According to r²SCAN+rVV10, an O vacancy near the interface of monoclinic-phase HfO2(001) on an amorphous SiO2 layer (2.5 Å into the monoclinic HfO2 from interface 1, total charge 0, reaction: among the atoms of the O vacancy + H2, a step that breaks Hf-H and forms Hf-H and Hf-H) (remark: one path at one site in one model; a more direct path may be much lower; the start was held apart, and is no minimum; a doubtful saddle; no saddle lies above both ends; not checked against measurements) has a forward barrier of 0.00 eV.
At the TASK on r²SCAN geometries level, 1.0×10²¹ cm⁻³ N-doped SiC (polytype 4H, P63mc, Si-site dopant fraction 2.08%) (periodic array of neutral dopants, site beside 4 C (hexagonal), at the undoped r2SCAN lattice, site symmetry 3m, no spin-orbit coupling) (remark: not checked against measurements; another form is close in energy, and other methods may prefer it) shows a calculated mean energy of the majority-spin N p level in the gap (above the valence band edge) of 1.10 eV, a calculated bottom of the majority-spin N p level in the gap (above the valence band edge) of 1.09 eV, a calculated top of the majority-spin N p level in the gap (above the valence band edge) of 1.11 eV, a filling of the majority-spin N p level in the gap of 100 % and a share on N of the majority-spin N p level in the gap of 34 %.
According to DFT (r2SCAN), an O atom (bonded to 3 In and 1 Zn; 3.60 Å from the defect) at interstitial H (charge -1; as H on metal; nearest metals Zn at 1.6 Å, Zn at 1.7 Å, In at 2.9 Å, In at 3.1 Å and Zn at 3.3 Å) in amorphous InGaZnO_x (In/Ga/Zn molar ratio 2/1/3) (remark: such values missed their lab check; a learned potential made the glass; usually not the lowest form at this charge) has a quadrupole coupling C_Q of ¹⁷O of 3.21 MHz and a field-gradient asymmetry η of 0.36.
At the HSE06-D3(BJ)//r²SCAN+rVV10 with a ωB97M-V cluster correction level, the etch step (*Si)SiH2Cl + HF(g) + H2O(g) → *SiH + H2O(g) + SiH2ClF(g) (HF breaking the last Si-Si back bond, with H2O as the proton's relay) on slab of Si(111) whose top-layer atoms are each capped with one H (1.15 nm² cell) (remark: r2SCAN+rVV10 missed its lab check on barriers) shows an activation barrier (from the adsorbed state) of 1.06 eV, a transition-state energy (relative to the separated reactants) of 0.42 eV, a reverse barrier (from the adsorbed products) of 1.94 eV and an overall barrier (largest rise from any state to a later one, desorption included) of 1.16 eV.
According to harmonic transition-state theory on optB88-vdW//rev-vdW-DF2, the reaction SiHI* → SiI* + H* on Si-terminated ZrSi2(021) (axes c < a < b) (remark: the same calculation in rev-vdW-DF2 missed its lab check on barriers) has a log10 of the forward rate constant in s⁻¹ (200 °C) of 10.0, a log10 of the forward rate constant in s⁻¹ (300 °C) of 10.5, a log10 of the forward rate constant in s⁻¹ (400 °C) of 10.9 and a log10 of the backward rate constant in s⁻¹ (300 °C, per site at unit coverages) of 5.8.
At the r²SCAN+rVV10//rev-vdW-DF2 level, the reaction cyclo[CH(SiCl2)CHCHCHCH]* → (Cp)* + SiCl2* on Ru/Si-terminated CsCl-type RuSi(110) (remark: the same calculation in rev-vdW-DF2 missed its lab check) shows an activation barrier from the adsorbed reactant of 1.05 eV.
According to r²SCAN+rVV10, wurtzite Al0.67Sc0.33N with 8.33% La on the cation sublattice ((0001) film at -2% biaxial strain, one quasi-random Al28Sc16La4N48 cell, uniform polarization reversal through the layered hexagonal structure) (remark: this method missed its lab check; real films switch at far lower fields) has an intrinsic coercive field from the path's steepest slope (forward) of 41.7 MV/cm and an intrinsic coercive field from the path's steepest slope (backward) of 40.3 MV/cm.
At the ωB97M-V//r²SCAN+rVV10 level, BF3 adsorbed on chlorinated monoclinic HfO2(-111), with 2.3 terminal Cl and 6.9 bridging Cl per nm² (coverage 0.76 per nm², intact) (remark: not checked against measurements) shows an adsorption energy (negative if bound) of -0.32 eV.
According to RPBE, Rh self-diffusion along the coincidence interface of Rh(111) with O-terminated α-quartz SiO2(0001) (matched at 13:4 surface cells, rotated by 13.9°, SiO2 strained by -1.5% and -1.5%) (remark: the same calculation in r2SCAN missed its lab check; an idealized interface) has a migration barrier of the Rh vacancy (along [-101]) of 1.60 eV and a migration barrier of the Rh vacancy (along [1-21]) of 1.60 eV.
At the DD-PBE0 level, an O vacancy holding two H in amorphous In-Zn oxide (In:Zn = 1:3) (remark: a learned potential made the glass; not checked against measurements) shows a standard deviation over sites of the lowest single-hop barrier (charge 0, H moves among the metals) of 0.27 eV.
At the DFT (r2SCAN) level, a Zn atom (bonded to 4 O; 2.92 Å from the defect) at an O vacancy holding one H (charge -1; as H on metal; the missing O was bonded to 2 Ga and 2 Zn; nearest metals Ga at 1.3 Å, Zn at 1.8 Å, Zn at 2.1 Å, Zn at 3.2 Å and Zn at 3.4 Å) in amorphous Ga-Zn mixed oxide with a molar Ga-to-Zn ratio of 1:1 (remark: such values missed their lab check; a learned potential made the glass; metals trap two of the electrons, and in HSE06 such forms are almost never as stable as charge +1) shows a quadrupole coupling C_Q of ⁶⁷Zn of -29.3 MHz and a field-gradient asymmetry η of 0.55.
At the r²SCAN + T-matrix and Boltzmann transport level, a Ga substitutional in cubic diamond (carbon) (charge -1, no free-carrier scattering, 1e20 defects/cm³) (remark: this method missed its lab check on dopants that give free carriers) shows a mean phonon-defect scattering rate from the mass change alone (4 THz) of 1.3 ns⁻¹, a mean phonon-defect scattering rate from the mass change alone (6 THz) of 11 ns⁻¹, a mean phonon-defect scattering rate from the mass change alone (8 THz) of 100 ns⁻¹, a mean phonon-defect scattering rate from the mass change alone (12 THz) of 260 ns⁻¹, a mean phonon-defect scattering rate from the mass change alone (16 THz) of 76 ns⁻¹ and a mean phonon-defect scattering rate from the mass change alone (24 THz) of 75 ns⁻¹.
At the RPBE level, a single Cu adatom on Cu(100) (remark: the same calculation in r2SCAN+rVV10 missed its lab check on metal adatoms) shows an adsorption energy from the free atom (negative if bound) of -2.490 eV.
According to LAK on r²SCAN geometries, an O atom (bonded to 2 In and 1 Ga; 3.19 Å from the defect) at an O vacancy holding two H (charge +2; as one H on metal and a hydroxyl; the missing O was bonded to 3 In and 1 Ga; nearest metals In at 2.2 Å, In at 2.2 Å, In at 2.3 Å, Ga at 2.4 Å and In at 3.1 Å) in amorphous InGaZnO_x (In/Ga/Zn molar ratio 4/1/1) (remark: such values missed their lab check; a learned potential made the glass) has a quadrupole coupling C_Q of ¹⁷O of 4.67 MHz.
At the r²SCAN+rVV10 level, wurtzite Al0.75Sc0.25N with 4.17% Mg on the cation sublattice and 4.17% O on the anion sublattice (stress-free, one quasi-random Al34Sc12Mg2N46O2 cell) shows a volume per cation site of 22.56 Å³, a c/a ratio of 1.551 and a mean internal parameter u of 0.3916.
According to transition-state theory on optB88-vdW//r²SCAN+rVV10 (no better than guessing on published processes), the initial uptake of tetrakis(ethylmethylamido)hafnium after the inhibitor 3-hexyne (100 Pa; a full layer wherever it stays) on bare W(110) surface relative to amorphous SiO2 with 4.1 OH nm⁻² (precursor at 10 Pa) (remark: r2SCAN+rVV10 missed its lab check on sticking probabilities; first steps on ideal surfaces, not a film's selectivity; one patch of a glass that a learned potential made; the slab has a lower form; this approach missed its lab check on selectivity; uptake on SiO2 may be too high; uptake on W(110) is rough) has a log10 of the uptake rate on W(110) over that on SiO2 (150 °C) of -23.6, a log10 of the uptake rate on W(110) over that on SiO2 (250 °C) of -21.3 and a log10 of the uptake rate on W(110) over that on SiO2 (350 °C) of -19.6.
According to ωB97M-V//PBE0-D3(BJ) in PySCF, the gas-phase reaction GeH3(nPr) → GeH4 + propene (remark: not checked against measurements) has a reaction enthalpy at 298 K of 101.0 kJ/mol.
According to r²SCAN+rVV10, the reaction C=C + HF → C(F)-CH of one molecule with one C=C bond in hydrogenated amorphous carbon (a-C:H) with 36% H (modelled as C96H54) (at one 1.35 Å bond picked for a low transition state, with the attacked C bonded to 3 C, and the double bond's other C to 3 C at angles of 109° and 115° to the bond) (remark: not checked against measurements; the glass is a bond-switching model) has an energy of the molecule beside the bond before it reacts (relative to the free gas and the empty glass) of -0.45 eV.
According to ωB97M-V//ωB97X-D3(BJ), the gas-phase dissociation RhMe → Rh + CH3 (remark: not checked against measurements; a ground state's spin is unsure; an atom's spin-orbit lowering may be too small) has a bond dissociation energy at 0 K of 2.44 eV.
According to r²SCAN+rVV10, wurtzite Al0.75Sc0.25N with La on 16.7% of the cation sites ((0001) film at -3% biaxial strain, one quasi-random Al28Sc12La8N48 cell) has an effective coordination number of N of 3.3 and a mean bond length of N of 1.951 Å.
At the scalar-relativistic r²SCAN level, an isolated pair of neutral Mg and Si atoms (lowest electronic state found, the interaction energy over the bare nuclei's repulsion) (remark: not checked against measurements) shows a screening function (0.35 Å apart) of 0.161, a screening function (0.4 Å apart) of 0.134, a screening function (0.45 Å apart) of 0.115, a screening function (0.5 Å apart) of 0.101, a screening function (0.6 Å apart) of 0.0715 and a screening function (0.7 Å apart) of 0.0489.
At the scalar-relativistic r²SCAN level, a two-atom system of uncharged V and Sr in free space (lowest electronic state found) shows an energy of the next electron configuration found above the lowest (0.3 Å apart) of 0.22 eV, an energy of the next electron configuration found above the lowest (0.35 Å apart) of 0.07 eV, an energy of the next electron configuration found above the lowest (0.4 Å apart) of 0.50 eV, an energy of the next electron configuration found above the lowest (0.45 Å apart) of 0.96 eV, an energy of the next electron configuration found above the lowest (0.5 Å apart) of 0.08 eV and an energy of the next electron configuration found above the lowest (0.6 Å apart) of 0.17 eV.
At the DFT-LDA level, wurtzite AlN with Sb on 25% of the cation sites (stress-free, one quasi-random Al36Sb12N48 cell, single domain) (remark: the same calculation in r2SCAN+rVV10 missed its lab check) shows a piezoelectric constant d33 of 0.4 pm/V, a piezoelectric constant d31 of 0.4 pm/V, a piezoelectric constant d15 of -2.8 pm/V and a piezoelectric constant d33,f of a clamped film (along c) of 0.77 pm/V.
According to ωB97M(2)//PBE0-D3(BJ), the gas-phase reaction YI2 → YI + I (remark: not checked against measurements) has a bond dissociation enthalpy at 298 K of 347.9 kJ/mol.